[rev-vdW-DF2] reaction cyclo[C(CHC)CHCHCHCH]* → CHCHCHC(CH)CHC* on Rh(111) precovered with 3.0 I per nm², 1.01 nm² surface supercell (remark: not checked against measurements): ΔE of reaction with adsorbates at infinite separation = 0.89 eV
[r²SCAN+rVV10] tetragonal HfO₂:Ce (P42/nmc, Ce at 12.5% of cations), in-plane cell vectors of the polar phase's (111) plane scaled by -2% biaxial strain, own orientation of lowest energy, one special quasi-random Hf₂₈Ce₄O₆₄ cell (remark: the tetragonal cell is distorted, and is tetragonal only on average): average Born effective charge of Ce = 5.39 e, average Born effective charge of Hf = 5.20 e, average Born effective charge of O = -2.61 e
[optB88-vdW//rev-vdW-DF2] surface reaction Ir(cyclo[CCHCHCHCH])(CO)₂_ads → Ir(CO)₂_ads + cyclo[CCHCHCHCH]_ads on Ir(211) (remark: the same calculation in rev-vdW-DF2 missed its lab check; no saddle, and the path may rise further): energy barrier of the proposed pathway from the adsorbed reactant = 0.49 eV
[r²SCAN+rVV10] pristine ruthenium (0001) substrate, C atom (bonded to H and 2 C, and to 2 Ru of the surface; one of 2 alike) of intact adsorbed (2,4-dimethylpentadienyl)(ethylcyclopentadienyl)ruthenium, θ = 0.99 nm⁻² (remark: partly dissociated, with a bond stretched by over 18%): carbon–hydrogen bond length = 1.17 Å, shortest C-C bond distance = 1.46 Å, maximum C–C bond length = 1.49 Å, minimum C–Ru bond distance to the substrate = 2.17 Å, longest C–Ru bond length to the surface = 2.25 Å, height above the topmost non-hydrogen atom of the adsorbate-free surface = 1.8 Å
[r²SCAN+rVV10] clean (100) surface of TiN, reaction MoO2Cl2 → MoO2Cl* + Cl* at a full inhibitor layer of diethyl sulfide (bound by Et2S → C2H5S* + C2H5*; 2.2 per nm²), 1.78 nm² surface unit cell (remark: not checked against measurements; its electronic state is in doubt): energy of the transition state with respect to the separated reactants = -2.00 eV, transition-state energy relative to the adsorbed state = 1.02 eV, change in transition-state energy on inhibition, inhibited minus uninhibited, most favourable site on each surface = 1.95 eV
[PBE0-D3(BJ) on a saddle from the learned potential OrbMol-v2] the gas-phase silylation RhCl3 + SiH4 → Rh(SiH3)Cl2 + HCl (remark: not checked against measurements; DFT didn't confirm this saddle; a ground state's spin is unsure): TS electronic energy relative to the isolated reactants (singlet surface, step 1 of 2) = -76.1 kJ/mol, TS electronic energy relative to the isolated reactants (singlet surface, step 2 of 2) = -99.2 kJ/mol
[PBE0-D3(BJ)] gas-phase reaction SbH2(OSiMe3) → SbH + SiMe3(OH): transition-state imaginary wavenumber (magnitude) = 1561 cm^-1, Sb-H distance of the breaking bond at the TS = 1.817 Å, Sb-O distance of the breaking bond at the TS = 2.163 Å, dTS(O-H), forming bond = 1.336 Å
[r²SCAN with semicore states] am-InGaZnO₄, O atom (bonded to 1 Ga and 2 Zn at 1.80 to 1.95 Å), defect-free quenched configuration #2 (remark: such values missed their lab check; a learned potential made the glass): oxygen-17 quadrupolar coupling C_Q = 4.99 MHz
[PBEsol ΔSCF on r²SCAN+rVV10 geometries] hydroxylated α-cristobalite SiO₂(101) (single silanols, 4.9 OH/nm²), O atom (in C9H17HfN2O3; bonded to O and C; accepting an H bond from O) of the adsorbed product of the step O-Hf(C5H5)(NMe2)2* + O3 → O-Hf(NMe2)2(C5H5O3)* (earlier: HfCp(NMe2)3 binds at O-H and loses NMe2 as HNMe2), θ = 0.61 nm⁻² (remark: its lab check passed, but had no case like this; the product may have lower forms; less sure, as electrons probably drifted into a level that the hole pulls down): O 1s binding energy (referenced to the vacuum level of the adsorbate-free surface, calibrated to one measured line) = 539.21 eV, oxygen 1s core-electron binding energy shift (ΔCEBE) from the same level in the substrate = 1.26 eV
[scalar-relativistic LDA] isolated neutral Ni–Hf atom pair, lowest state found, head-on (180° c.m. scattering), c.m. energies (remark: not checked against measurements; lacks spin-orbit coupling, which matters here): classical turning point at 1 eV = 1.581 Å, classical turning point at 3 eV = 1.531 Å, classical turning point at 10 eV = 1.417 Å, classical turning point at 30 eV = 1.256 Å, classical turning point at 100 eV = 1.043 Å
[scalar-relativistic MP2] an isolated pair of neutral Sb and W atoms, lowest electronic state found, relative to the separate atoms (remark: not checked against measurements; lacks spin-orbit coupling, which matters here): pair potential V(r) at r = 1.1 Å = 187.9 eV, pair potential V(r) at r = 1.2 Å = 123.1 eV, pair potential V(r) at r = 1.3 Å = 80.98 eV, pair potential V(r) at r = 1.4 Å = 53.28 eV, pair potential V(r) at r = 1.5 Å = 34.90 eV, pair potential V(r) at r = 1.6 Å = 21.99 eV
[r2SCAN] extra F atom at the dangling bond of a Si atom bound to three C atoms in the vicinity of the SiO₂/4H-SiC(11̄00) interface, 4H-SiC side, 0.3 Å from interface no. 1 (remark: one site in one model; shallow levels aren't counted; a lower structure may be missing): most stable charge state from the VBM to the CBM of 4H-SiC = 0.00 e
[ωB97M-V//PBE0-D3(BJ)] gaseous Ag(mmp), mmp: 1-methoxy-2-methyl-2-propoxo: ground-state spin multiplicity, M = 2S + 1 = 1
[PBEsol] Si self-diffusion along the Σ5 (210)[001] symmetric tilt grain boundary in diamond-cubic Si, charge state 0 (remark: not checked against measurements): V_Si formation energy = 1.91 eV, formation energy E_f of the Si self-interstitial defect = 2.09 eV
[optB88-vdW//r²SCAN+rVV10] clean (111) surface of copper, full inhibitor layer of 1-hexyne (bound by BuCCH → C6H9* + ½ H2), 1.48 nm² supercell, coverage of 6.1 molecules/nm² (remark: r2SCAN+rVV10 missed its lab check on layers' densities and losses): reaction energy per molecule, averaged over the layer = -1.02 eV, reaction energy for refilling the vacancy left by the most weakly bound molecule = -1.54 eV
[rev-vdW-DF2] CCHCHCHCO adsorbate on Pt(111): minimum adsorbate–surface C–Pt distance = 1.97 Å, max. C-C bond length (adsorbate) = 1.51 Å, maximum C-H bond length within the adsorbate = 1.10 Å, length of the C–O bond in the adsorbed state = 1.20 Å